Calculated properties

## hexagonal Ni6ZnGe in P-6m2, at the lattice parameters of Ni6ZnSn
v2-sregTM results
near-Fermi-level density of states (DOS, window half-width ≈ 0.2 eV): 0.954 states/eV per atom
DOS spin polarization near E_F: -58.42 %
max. atomic spin moment m_s: 0.300 Bohr magnetons

## tetragonal WPtNi2Ge2 in P4mm
HSE06 results
near-Fermi-level density of states (DOS, window half-width ≈ 0.2 eV): 0.395 states/eV per atom